Compound & Symmetry & System & Functional & Remark & Result \\
\hline
GaSb & F$\bar{4}$3m & substitutional Zn on the Ga site at the Sb-core 90° Shockley partial, Burgers vector 1/6⟨112⟩, line along ⟨110⟩, glide plane (111), core structure: glide set, with the double-period reconstruction, one defect per 17.3 Å of line & dielectric-dependent r²SCAN hybrid on r²SCAN geometries & the same calculation in r2SCAN missed its lab check in Si; includes the potential of a charged line, which depends on the cell; an electronic state is unsure & E$_{b}$ to the dislocation (q = -1, E$_{b}$ > 0 attractive) 0.43 eV \\
SiC & F$\bar{4}$3m & substitutional V on the Si site at the C-core 30° Shockley partial, Burgers vector 1/6⟨112⟩, line along ⟨110⟩, glide plane (111), core structure: glide set, with its core atoms paired along the line, one defect per 12.3 Å of line & r2SCAN & this method missed its lab check in Si & defect–dislocation binding energy at midgap E$_{F}$, q = 0 at the core and q = +1 in the bulk, positive for attraction 0.57 eV; E$_{b}$ to the dislocation (q = +1, E$_{b}$ > 0 attractive) 0.43 eV; E$_{b}$ to the dislocation (q = 0, E$_{b}$ > 0 attractive) 0.78 eV \\
AlN & P6$_{3}$mc & Al-site Ca at an a+c mixed threading dislocation (TMD), 1/3⟨11-23⟩ dislocation on (1$\bar{1}$00), line parallel to [0001], energetically preferred core among those found, defect–defect distance along the line 10.0 Å & r2SCAN & this method missed its lab check in Si; may not be converged with the cell's size & E$_{b}$ to the dislocation (q = -1, E$_{b}$ > 0 attractive) 2.92 eV; E$_{b}$ to the dislocation (q = +1, E$_{b}$ > 0 attractive) 4.50 eV; E$_{b}$ to the dislocation (q = 0, E$_{b}$ > 0 attractive) 3.71 eV \\
GaAs & F-43m & Ge on As's site at the As core of the Lomer edge dislocation, Burgers vector 1/2⟨110⟩, line along ⟨110⟩, glide plane (001), core structure: 5/7 ring, one defect per 16.0 Å of line & HSE06 on r²SCAN geometries & the same calculation in r2SCAN missed its lab check in Si; includes the potential of a charged line, which depends on the cell; the crystal between the cell's cores is strongly sheared & E$_{b}$ to the dislocation (q = -1, E$_{b}$ > 0 attractive) 0.78 eV \\
Ge & Fd-3m & interstitial Cl at the 90° Shockley partial, Burgers vector 1/6⟨112⟩, line along ⟨110⟩, glide plane (111), core structure: glide set, with the single-period reconstruction, one defect per 16.1 Å of line & r2SCAN & this method missed its lab check in Si; the clean core has a lower form, which was corrected for; the core shifts or is rebuilt, so it depends on the defects' spacing; may include the metastable core's own relaxation & E$_{b}$ to the dislocation (q = +1, E$_{b}$ > 0 attractive) 1.45 eV \\
Nb & Im$\bar{3}$m & Zn solute substituting for Nb at the 71° mixed dislocation with Burgers vector 1/2⟨111⟩, b = 1/2⟨111⟩, ξ ∥ ⟨111⟩, (110) glide plane, defect repeated periodically every 8.5 Å along the line & RPBE on PBEsol geometries & the same calculation in r2SCAN missed its lab check in other metals & dislocation binding energy E$_{b}$ (E$_{b}$ > 0 means attraction) 0.39 eV \\
InP & F$\bar{4}$3m & substitutional Ga on the In site at the P-core 90° Shockley partial, Burgers vector 1/6⟨112⟩, line along ⟨110⟩, glide plane (111), core structure: glide set, with the double-period reconstruction, one defect per 16.7 Å of line & HSE06 on r²SCAN geometries & the same calculation in r2SCAN missed its lab check in Si & E$_{b}$ to the dislocation (q = 0, E$_{b}$ > 0 attractive) 0.19 eV \\
Pt & Fm$\bar{3}$m & rhodium replacing platinum at the 60-degree (1/2)⟨110⟩ dislocation, b = 1/2⟨110⟩, ξ ∥ ⟨110⟩, (111) glide plane, defect repeated periodically every 8.3 Å along the line & RPBE on PBEsol geometries & the same calculation in r2SCAN missed its lab check in other metals; only the best place tried, as it's hardly bound or is repelled & dislocation binding energy E$_{b}$ (E$_{b}$ > 0 means attraction) 0.01 eV \\
Al & Fm$\bar{3}$m & vanadium replacing aluminum at the 60-degree (1/2)⟨110⟩ dislocation, b = 1/2⟨110⟩, ξ ∥ ⟨110⟩, (111) glide plane, defect repeated periodically every 8.5 Å along the line & RPBE on PBEsol geometries & the same calculation in r2SCAN missed its lab check & dislocation binding energy E$_{b}$ (E$_{b}$ > 0 means attraction) 0.03 eV \\
Si & Fd$\bar{3}$m & Ag interstitial at the 90° Shockley partial dislocation, Burgers vector 1/6⟨112⟩, line along ⟨110⟩, glide plane (111), core structure: glide set, with the double-period reconstruction, one defect per 15.4 Å of line & r2SCAN & this method missed its lab check & binding energy to the dislocation (positive = attractive) at a Fermi level 0.07 eV above the VBM 1.01 eV; binding energy to the dislocation (positive = attractive) at a Fermi level 0.59 eV above the VBM 1.01 eV \\
C & Fd$\bar{3}$m & Ge_C at a 60-degree perfect dislocation, Burgers vector 1/2⟨110⟩, line along ⟨110⟩, glide plane (111), core structure: glide set, with a 5/7 ring and its core atoms paired along the line, one defect per 10.1 Å of line & r2SCAN & this method missed its lab check in Si & binding energy to the dislocation (positive = attractive) at a Fermi level 0.06 eV above the VBM 4.94 eV; binding energy to the dislocation (positive = attractive) at a Fermi level 3.38 eV above the VBM 5.46 eV \\
ZnS & F$\bar{4}$3m & P_S at the perfect screw dislocation, Burgers vector 1/2⟨110⟩, line along ⟨110⟩, core structure: shuffle set, in the middle of a six-membered ring, one defect per 15.2 Å of line & dielectric-dependent r²SCAN hybrid on r²SCAN geometries & the same calculation in r2SCAN missed its lab check in Si & E$_{b}$ to the dislocation (q = -1, E$_{b}$ > 0 attractive) 0.15 eV \\
BP & F$\bar{4}$3m & B-site In in the core of the 30° B-core Shockley partial, Burgers vector 1/6⟨112⟩, line along ⟨110⟩, glide plane (111), core structure: glide set, with its core atoms paired along the line, one defect per 12.8 Å of line & HSE06 on r²SCAN geometries & the same calculation in r2SCAN missed its lab check in Si & binding energy to the dislocation (positive = attractive) at a Fermi level 0.16 eV above the VBM 1.48 eV; binding energy to the dislocation (positive = attractive) at a Fermi level 1.69 eV above the VBM 1.27 eV \\
Cu & Fm$\bar{3}$m & nickel replacing copper at the 60-degree (1/2)⟨110⟩ dislocation, b = 1/2⟨110⟩, ξ ∥ ⟨110⟩, (111) glide plane, defect repeated periodically every 7.6 Å along the line & PBEsol & the same calculation in r2SCAN missed its lab check & dislocation binding energy E$_{b}$ (E$_{b}$ > 0 means attraction) 0.04 eV \\
AlAs & F-43m & Mn on Al's site at the As core of the perfect 60° dislocation, Burgers vector 1/2⟨110⟩, line along ⟨110⟩, glide plane (111), core structure: glide set, with a 5/7 ring and a single period, one defect per 16.1 Å of line & HSE06 on r²SCAN geometries & the same calculation in r2SCAN missed its lab check in Si & E$_{b}$ to the dislocation (q = 0, E$_{b}$ > 0 attractive) 0.95 eV \\
GaP & F$\bar{4}$3m & Ga-site Cu in the core of the 30° Ga-core Shockley partial, Burgers vector 1/6⟨112⟩, line along ⟨110⟩, glide plane (111), core structure: glide set, with its core atoms paired along the line, one defect per 15.4 Å of line & r2SCAN & this method missed its lab check in Si & defect–dislocation binding energy at midgap E$_{F}$, q = 0 at the core and q = -2 in the bulk, positive for attraction 0.63 eV; E$_{b}$ to the dislocation (q = 0, E$_{b}$ > 0 attractive) 1.66 eV; E$_{b}$ to the dislocation (q = -1, E$_{b}$ > 0 attractive) 0.23 eV; E$_{b}$ to the dislocation (q = -2, E$_{b}$ > 0 attractive) -0.12 eV \\
ZnO & P6$_{3}$mc & Zn-site Sn at an a+c mixed threading dislocation (TMD), 1/3⟨11-23⟩ dislocation on (1$\bar{1}$00), line parallel to [0001], energetically preferred core among those found, defect–defect distance along the line 10.4 Å & r2SCAN & this method missed its lab check in Si; may not be converged with the cell's size & binding energy to the dislocation (positive = attractive) at a Fermi level 0.11 eV above the VBM 1.22 eV; binding energy to the dislocation (positive = attractive) at a Fermi level 1.19 eV above the VBM 1.22 eV \\
ZnSe & F-43m & Na on Zn's site at the Se core of the 30° Shockley partial, Burgers vector 1/6⟨112⟩, line along ⟨110⟩, glide plane (111), lowest core structure found, one defect per 16.0 Å of line & HSE06 on r²SCAN geometries & the same calculation in r2SCAN missed its lab check in Si; the core shifts or is rebuilt, so it depends on the defects' spacing; includes the potential of a charged line, which depends on the cell & binding energy to the dislocation (positive = attractive) at a Fermi level 1.03 eV above the VBM 1.14 eV; binding energy to the dislocation (positive = attractive) at a Fermi level 2.31 eV above the VBM 0.14 eV \\
GaN & P6$_{3}$mc & Ga vacancy at the perfect basal screw dislocation, Burgers vector 1/3⟨11-20⟩, line along ⟨11-20⟩, core structure: shuffle set, in the middle of a six-membered ring, one defect per 12.7 Å of line & r2SCAN & this method missed its lab check in Si; the core shifts or is rebuilt, so it depends on the defects' spacing & defect–dislocation binding energy at midgap E$_{F}$, q = 0 at the core and q = -1 in the bulk, positive for attraction 2.99 eV; E$_{b}$ to the dislocation (q = +3, E$_{b}$ > 0 attractive) 4.56 eV; E$_{b}$ to the dislocation (q = +1, E$_{b}$ > 0 attractive) 3.63 eV; E$_{b}$ to the dislocation (q = 0, E$_{b}$ > 0 attractive) 3.19 eV; E$_{b}$ to the dislocation (q = -1, E$_{b}$ > 0 attractive) 2.78 eV; E$_{b}$ to the dislocation (q = -2, E$_{b}$ > 0 attractive) 2.36 eV \\